ThPt2 (Fd-3m), La-for-Th substitution, 1 out of 8
functional: r²SCAN+SOC
remark: doubtful: it includes the strain energy of another functional's geometry
ΔE_sub: -0.20 eV

wurtzite silicon carbide, Al-for-Si substitution, -0.75% biaxial strain in the (0001) plane, 1/18 doping
functional: rSCAN
remark: doubtful: it includes the strain energy of another functional's geometry
ΔE_sub: 1.64 eV

tantalum diselenide (P63/mmc), Cl-for-Se substitution, 1 out of 16
functional: optB88-vdW
remark: doubtful: it includes the strain energy of another functional's geometry
ΔE_sub: -1.08 eV

ordered In0.4Ga0.2Al0.4N (R3m), Ge-for-In substitution (site 2 of 2), 1 out of 6
functional: PBE
remark: doubtful: it includes the strain energy of another functional's geometry
ΔE_sub: -0.03 eV

Ti2CN (Pmmn), O-for-N substitution, 1 out of 8
functional: PBEsol
ΔE_sub: -1.87 eV

ordered W0.5Mo0.5O2, Ru-for-Mo substitution in a sheet, 1 out of 6
functional: r2SCAN
ΔE_sub: 4.76 eV

SnGeSe4 (P2/m), P substituting for Se (next to 2 Ge and 1 Sn), 1 in 16
functional: rev-vdW-DF2
ΔE_sub: 1.32 eV

tetradymite-type Sb2SeTe2 (R-3m), As-for-Te substitution, 1 out of 14
functional: LDA
remark: doubtful: it includes the strain energy of another functional's geometry
ΔE_sub: 0.73 eV

tantalum pentoxide (Cmmm), As-for-O substitution (site 3 of 3), 1 out of 20
functional: MACE-MPA-0 (machine-learned potential)
ΔE_sub: 6.88 eV

TiMoAl6 (C2/m), Cd-for-Al substitution (next to 8 Al, 3 Mo and 1 Ti), 1 out of 18
functional: PET-OMAD-S (machine-learned potential)
ΔE_sub: 0.66 eV

trigonal selenium, substitutional Sb atom, 1 out of 27
functional: PBE+D3
remark: doubtful: it includes the strain energy of another functional's geometry
ΔE_sub: -0.11 eV

TaNbN2 (Imm2), O substituting for N (next to 4 Nb and 2 Ta), 1 in 16
functional: r2SCAN
ΔE_sub: -0.84 eV

TaMoCo3Ni3 (Amm2), Ti-for-Ta substitution, 1 out of 4
functional: PET-OMAD-S (machine-learned potential)
ΔE_sub: -0.41 eV

ordered InAs0.5P0.5 (P-4m2), Si-for-As substitution, 1 out of 8
functional: PET-OMAD-S (machine-learned potential)
ΔE_sub: 1.34 eV

AgCdSb (F-43m), Sn-for-Sb substitution, 1 out of 8
functional: PBE
remark: doubtful
ΔE_sub: 0.05 eV

Mg2LaTaO6 (R-3), Sr-for-La substitution, 1 out of 4
functional: MACE-MPA-0 (machine-learned potential)
ΔE_sub: 1.72 eV

ordered In1.5Ga0.5O3 (R3), Pb-for-In substitution (site 3 of 3), 1 out of 12
functional: revPBE
remark: doubtful: it includes the strain energy of another functional's geometry
ΔE_sub: 1.97 eV

ordered MoSe1.25Te0.75 (P3m1), Sb-for-Se substitution (site 2 of 5), 1 out of 15
functional: PBE+D3(BJ)
ΔE_sub: 1.68 eV

Cr3Si-type trimolybdenum silicide, As-for-Si substitution, 1 out of 8
functional: PBEsol
ΔE_sub: 1.14 eV

FeNi4 (C2/m), Ag-for-Ni substitution, 1 out of 24
functional: r2SCAN
remark: doubtful: it includes the strain energy of another functional's geometry
ΔE_sub: 1.31 eV

Hf2Zr2NbN5 (R3m), O-for-N substitution (next to 3 Hf and 3 Nb), 1 out of 20
functional: PBE
ΔE_sub: -1.36 eV

TaWO4 (Cmmm), Cl-for-O substitution (next to 2 Ta and 1 W), 1 out of 16
functional: r2SCAN
ΔE_sub: 4.42 eV

bismuth sulfide, Sb-for-S substitution (3-fold site) in a sheet, 1 out of 18
functional: r2SCAN
ΔE_sub: 1.75 eV

WTi3Si4 (Pmm2), Mn-for-Ti substitution (site 1 of 3), 1 out of 12
functional: r2SCAN
ΔE_sub: 1.02 eV